{"compound": "tetragonal SnHf2", "space_group": "I4/mcm", "method": "HSE12s", "bulk modulus [GPa]": 123}
{"compound": "monoclinic W3Ta2Ti", "space_group": "P2/m", "method": "AM05", "volume [Å³ per atom]": 16.2}
{"compound": "tetragonal AlGaBeSe4", "space_group": "I-4", "method": "WC", "lowest optical phonon at the zone centre (negative if imaginary) [cm⁻¹]": 90.28}
{"compound": "triclinic MgRbAsBr5Cl", "space_group": "P1", "method": "GGA-PBEsol", "mean electron effective mass [electron masses]": 1.38}
{"compound": "trigonal AlInBSb3", "space_group": "P3m1", "method": "DFT-LDA", "lowest optical phonon at the zone centre (negative if imaginary) [cm⁻¹]": 35.47}
{"compound": "RbCl2F", "space_group": "P4/mmm", "system": "+1% uniaxial strain along [100], other dimensions held", "method": "HSE", "computed smallest direct gap [eV]": 4.216, "energy relative to the unstrained cell [meV/atom]": 0.241, "uniaxial stress, positive in tension [GPa]": 0.278}
{"compound": "Al7GaC2O8", "space_group": "Cm", "method": "SevenNet-0+D3(BJ) (machine-learned potential)", "shear modulus (Hill average) [GPa]": 50.17, "Young's modulus (Hill average) [GPa]": 133.4, "highest zone-centre vibration of the computed cell [cm⁻¹]": 867.0, "energy of mixing from Al4CO4 and Ga4CO4 in the Cmc21 structure [meV/atom]": -1.510, "Poisson's ratio (Hill average)": 0.329, "longitudinal speed of sound in a polycrystal [km/s]": 8.097}
{"compound": "tetragonal GaTiZr4", "space_group": "P4/mmm", "method": "GGA-PBEsol", "volume [Å³ per atom]": 20.1}
{"compound": "FeCr2S4", "space_group": "C2/m", "system": "-1.6% biaxial strain in the (001) plane", "method": "GGA-PBEsol", "density of states within about 0.2 eV of the Fermi level [states/eV per atom]": 0.631, "energy relative to the unstrained cell [meV/atom]": 6.607, "mean in-plane stress, positive in tension [GPa]": -5.304}
{"compound": "tetragonal CuY4La", "space_group": "P4/mmm", "method": "HSE", "computed band gap [eV]": 0.00}
{"compound": "Ba3Al2MoO9", "space_group": "P-3m1", "system": "at 2 GPa", "method": "HSE", "computed smallest direct gap [eV]": 3.268}
{"compound": "tetragonal Ru2MoSi", "space_group": "P4/mmm", "method": "GGA-PBEsol", "elastic constant C13 [GPa]": 229.9, "elastic constant C33 [GPa]": 424.7, "elastic constant C44 [GPa]": 163.5, "Drude plasma energy (mean over directions) [eV]": 6.329, "Drude plasma energy (in the basal plane) [eV]": 7.066, "Drude plasma energy (along c) [eV]": 4.504}
{"compound": "hexagonal Ga2CuAgO4", "space_group": "P-6m2", "system": "pressurized to 4.5 GPa", "method": "PBEsol+U", "volume [Å³ per atom]": 11.1}
{"compound": "orthorhombic ZrHf2Sc9", "space_group": "Immm", "system": "ε_[010] = -2.25%, uniaxial", "method": "TM", "density of states within about 0.4 eV of the Fermi level [states/eV per atom]": 1.572}
{"compound": "rhombohedral BiEr2Te", "space_group": "R-3m", "method": "HSE", "density of states within about 0.2 eV of the Fermi level [states/eV per atom]": 0.429, "spin polarisation near the Fermi level [%]": -14.01, "largest spin moment on one atom [μB]": 3.015}
{"compound": "hexagonal Pt2Sc3Mg3", "space_group": "P-62m", "method": "HSE", "computed band gap [eV]": 0.00}